DFT results

isolated slab with 10 metal-atom layers built from bulk ferroelectric Pca21 Hf0.5Zr0.5O2 in the (111) orientation, polar axis c, Hf and Zr in alternate planes, with 4 H2O taken up on each face and 1 × (H⁺ taken off on the positive face and H⁺ added on the negative face) per 45 Å² cell
functional: r²SCAN+rVV10
remark: not checked against measurements; some molecules are loosely bound and turn easily; sensitive to the arrangement of H
vacuum level at the polarization's positive face minus that at its negative face: 0.84 eV
change in ionisation energy from the bare film (from the bulk band edge, mean of both faces): -1.84 eV

isolated slab with 2 metal-atom layers built from bulk ferroelectric Pca21 ZrO2 in the (001) orientation, polar axis c, with 2 H2O taken up on each face per 27 Å² cell
functional: r²SCAN on r²SCAN+rVV10 geometries
remark: not checked against measurements; it may have no barrier to the lower form; sensitive to the arrangement of H; only metastable
vacuum level at the polarization's positive face minus that at its negative face: -0.26 eV

isolated slab with 8 metal-atom layers built from bulk ferroelectric Pca21 HfO2 in the (101) orientation, polar axis c, with 3 HF taken up on each face per 36 Å² cell
functional: PBEsol on r²SCAN+rVV10 geometries
remark: not checked against measurements; it may have no barrier to the lower form; sensitive to the arrangement of H; only metastable
vacuum level at the polarization's positive face minus that at its negative face: -2.25 eV